First-principles data

Formula & Theory & Work of interfacial separation [J/m^2] & Minimum atom–atom distance between film and substrate [Å] & Interface dipole potential step ΔV [eV] \\
\hline
P6$_{3}$/mmc LiNbO$_{2}$(0001)/P6$_{3}$/mmc BN(0001) interface & r2SCAN+rVV10 & 0.414 & 2.41 & 0.349 \\